Computed values

crystal, case, functional, remark, result
electron-impact fragmentation of Ir(OH)₂ gas into the positive ion Ir(OH)⁺ and the negative ion OH⁻, -, r2SCAN-D4//ωB97X-D3(BJ), not checked against measurements; a ground state's spin is unsure, thermochemical threshold energy at 0 K 11.23 eV
Au(111) with its terrace covered by 3.4 F per nm², "etch step *AuF2 + *F → AuF3(g) (the Au is an adatom, and takes F from the terrace), 1.16 nm² supercell", transition-state theory on rev-vdW-DF2//r2SCAN+rVV10, not checked against measurements; a higher saddle may lie on the way; the products lie above the transition state, log10 of the rate constant of crossing the barrier in s⁻¹ (25 °C) -1.1; log10 of the rate constant of crossing the barrier in s⁻¹ (250 °C) 4.5; log10 of the rate constant of crossing the barrier in s⁻¹ (600 °C) 7.5
the Σ17 (223)[1-10] symmetric tilt grain boundary in fcc Cu, -, DFT-r2SCAN, may depend on the cell's size, "radius of the largest interstitial hole, to the nearest nucleus 1.92 Å"
rhombohedral GeTe, interstitial F atom, r2SCAN+rVV10 with HSE06 band edges, "a lower state may be missing; spin-orbit coupling matters here, and is left out; a charge may not be stable; this method missed its lab check", transition level above valence band (+1/-1) 0.04 eV; transition level below conduction band (+1/-1) 0.68 eV
clean (001) surface of monoclinic HfO₂, "ordered monolayer of the sulfonic acid C18H38O3S (R-SO3H → RSO3* + H*, R = octadecyl, H* on a surface anion), molecules packed at 2.53 per nm², 2 to a cell", rev-vdW-DF2, not checked against measurements; includes a rearrangement of the surface, "reaction energy per molecule (from the uncoated surface and the gas, negative if favourable) -4.33 eV; reaction energy per area (from the uncoated surface and the gas, negative if favourable) -11.0 eV/nm²"
the gas-phase dissociation ZnEt(nBu) → ZnEt + nBu, -, r2SCAN-D4//ωB97X-D3(BJ), not checked against measurements, bond dissociation energy at 0 K 2.63 eV
the reaction Al(N(CH3)2)(CH3)* → Al(N(CH3)2)* + CH3* on Al/Sc-terminated Al3Sc(111), -, RPBE//rev-vdW-DF2, -, activation barrier from the adsorbed reactant 1.19 eV
gaseous Co(allyl)(CO)⁺, "doublet, cation of: (allyl)(carbonyl)cobalt", B2GP-PLYP-D3(BJ)//ωB97X-D3(BJ), -, electronic energy of the quartet relative to the doublet 0.23 eV